dittmarite-type KH<sub>2</sub>CoPO<sub>5</sub>, neutral phosphorus-on-cobalt antisite defect (P<sub>Co</sub>), 40-atom cell by v2-sregTM => total spin moment per cell 8.011 Bohr magnetons, largest single-site spin moment (m<sub>max</sub>) 2.488 Bohr magnetons